Simulation summary

Task: estimate the hybrid DFT (HSE06) result for a Cd substitutional (Cd_C) in cubic diamond (carbon) (charge 0, spin 1, about C3v symmetry, nucleus: C with 4 C at 1.52 to 1.54 Å, 3.68 Å from the atom with the most spin, mean of 6 alike).
Answer: ¹³C Fermi contact term a 3.32 MHz, b(¹³C) (where A∥ = a + 2b) 0.75 MHz, spin-up minus spin-down electron count in the atom's Voronoi cell 0.009 electrons, local s-channel spin population (PAW-sphere projection) 0.001 electrons and p contribution to the site's PAW-sphere spin magnetisation 0.006 electrons

Q: What does r²SCAN ΔSCF on r²SCAN+rVV10 geometries give for a surface Hf atom (bonded to 3 O and 4 F, and to N of the adsorbate; 2.0 Å below the adsorbate-free surface's top heavy atom) beside intact adsorbed HNMe2 on fluorinated monoclinic HfO2(-111), with 18.3 F per nm² (coverage 0.76 per nm²) (remark: its lab check passed, but had no case like this; the surface is metastable, as it has a lower form; a bond of the surface opens; less sure for a transition metal in a compound)?
A: The Hf 4f7/2 core-level shift with respect to the substrate line is 0.97 eV, the Hf 4f7/2 core-level shift excluding final-state screening, relative to the same line of the substrate is 0.81 eV and the final-state (screening) contribution to the Hf 4f7/2 binding energy shift from the substrate line is 0.16 eV.